Within r²SCAN ΔSCF on r²SCAN+rVV10 geometries, a surface Ta atom (bonded to 5 N, and to F of the adsorbate; 0.5 Å below the adsorbate-free surface's top heavy atom; one of 4 alike) beside reacted SF6 (split into F2S (on Ta) and 4 × F (on Ta)) on bare cubic TaN(100), distorted (coverage 0.65 per nm²) (remark: its lab check passed, but had no case like this; the thin slab distorts; the surface is metastable, as it has a lower form; the slab is probably too thin, so it may be 0.4 eV off; other products may be lower) is found to have a core-level Ta 4f7/2 binding-energy shift (relative to the substrate's own line) of 0.32 eV, an initial-state part of the Ta 4f7/2 shift (relative to the substrate's own line) of 0.12 eV and a final-state (screening) part of the Ta 4f7/2 shift (relative to the substrate's own line) of 0.20 eV.

Within r²SCAN ΔSCF on r²SCAN+rVV10 geometries, a Ta atom (bonded to 5 N, and to 2 Ir of the surface) of intact adsorbed Ta(NMe2)5 on pristine Ir(111) (coverage 0.98 per nm²) (remark: not checked against measurements; partly dissociated, with a bond stretched by over 18%; less sure for a transition metal in a compound) is found to have a core-level Ta 4f7/2 binding-energy shift (relative to Ta bonded to 5 N in gaseous Ta(NMe2)5, after adding the adsorbate-free surface's work function) of 0.59 eV, an initial-state part of the Ta 4f7/2 shift (relative to Ta bonded to 5 N in gaseous Ta(NMe2)5, after adding the adsorbate-free surface's work function) of 2.95 eV and a final-state (screening) part of the Ta 4f7/2 shift (relative to Ta bonded to 5 N in gaseous Ta(NMe2)5, after adding the adsorbate-free surface's work function) of -2.36 eV.

A Ta atom (bonded to 5 N) of intact adsorbed Ta(NMe2)5 on adsorbate-free (111) surface of CoSi₂ with Si/Co/Si as its top three atomic layers (coverage 0.91 per nm²) was studied in PBEsol ΔSCF on r²SCAN+rVV10 geometries (remark: not checked against measurements; at best metastable, as a reacted form is lower; less sure for a transition metal in a compound), where its core-level Ta 4f7/2 binding-energy shift (relative to Ta bonded to 5 N in gaseous Ta(NMe2)5, after adding the adsorbate-free surface's work function) equals 0.76 eV.

A Ta atom (in C10H31N5Ta; bonded to 5 N, and to O of the surface) of reacted Ta(NMe2)5 (turned into C10H31N5Ta (with H from the slab, on Ga and O)) on amorphous InGaZnO4 with 6.9 OH per nm² (coverage 0.86 per nm²) was studied in r²SCAN ΔSCF on r²SCAN+rVV10 geometries (remark: not checked against measurements; one small patch, and a learned potential made the glass; the surface is metastable, as it has a lower form; other products may be lower; less sure for a transition metal in a compound), where its core-level Ta 4f7/2 binding-energy shift (relative to Ta bonded to 5 N in gaseous Ta(NMe2)5) equals 0.66 eV, its initial-state part of the Ta 4f7/2 shift (relative to Ta bonded to 5 N in gaseous Ta(NMe2)5) equals 1.55 eV and its final-state (screening) part of the Ta 4f7/2 shift (relative to Ta bonded to 5 N in gaseous Ta(NMe2)5) equals -0.89 eV.

A Ta atom (bonded to 4 N) of gaseous (tert-butylimido)tris(ethylmethylamido)tantalum (Ta(NtBu)(NEtMe)3) (isolated molecule) was studied in r²SCAN ΔSCF on r²SCAN+rVV10 geometries (remark: its lab check passed, but lacked some of these elements; less sure for a transition metal in a compound), where its core-level Ta 4f7/2 binding-energy shift (relative to Ta bonded to 5 Cl in gaseous TaCl5) equals -4.90 eV, its initial-state part of the Ta 4f7/2 shift (relative to Ta bonded to 5 Cl in gaseous TaCl5) equals -4.66 eV and its final-state (screening) part of the Ta 4f7/2 shift (relative to Ta bonded to 5 Cl in gaseous TaCl5) equals -0.24 eV.

Within r²SCAN ΔSCF on r²SCAN+rVV10 geometries, a Ta atom (in Cl4Ta; bonded to 4 Cl, and to 2 O of the surface) of the adsorbed product of the step O-H* + TaCl5 → O-TaCl4* + HCl on (101) face of alpha-cristobalite SiO₂ carrying 4.9 hydroxyls per square nanometre as single silanols (coverage 0.61 per nm²) (remark: not checked against measurements; the product may have lower forms; less sure for a transition metal in a compound) is found to have a core-level Ta 4f7/2 binding-energy shift (relative to Ta bonded to 5 Cl in gaseous TaCl5) of -0.75 eV, an initial-state part of the Ta 4f7/2 shift (relative to Ta bonded to 5 Cl in gaseous TaCl5) of -0.06 eV and a final-state (screening) part of the Ta 4f7/2 shift (relative to Ta bonded to 5 Cl in gaseous TaCl5) of -0.69 eV.

Within HSE06 ΔSCF on r²SCAN+rVV10 geometries, a Ta atom (bonded to 5 F, and to Si of the surface) of intact adsorbed TaF5 on adsorbate-free Si(100) with buckled Si-Si dimers in a p(2×2) arrangement (coverage 0.85 per nm²) (remark: not checked against measurements; partly dissociated, with a bond stretched by over 18%; less sure, as electrons probably drifted into a level that the hole pulls down; less sure for a transition metal in a compound) is found to have a core-level Ta 4f7/2 binding-energy shift (relative to Ta bonded to 5 F in gaseous TaF5) of -3.96 eV.

Within r²SCAN ΔSCF on r²SCAN+rVV10 geometries, a Ta atom (bonded to 5 N, and to 2 Al of the surface) of intact adsorbed Ta(NMe2)5 on clean RuAl(110) surface (coverage 1.00 per nm²) (remark: not checked against measurements; at best metastable, as a reacted form is lower; less sure for a transition metal in a compound) is found to have a core-level Ta 4f7/2 binding-energy shift (relative to Ta bonded to 5 N in gaseous Ta(NMe2)5, after adding the adsorbate-free surface's work function) of -0.20 eV, an initial-state part of the Ta 4f7/2 shift (relative to Ta bonded to 5 N in gaseous Ta(NMe2)5, after adding the adsorbate-free surface's work function) of 2.23 eV and a final-state (screening) part of the Ta 4f7/2 shift (relative to Ta bonded to 5 N in gaseous Ta(NMe2)5, after adding the adsorbate-free surface's work function) of -2.43 eV.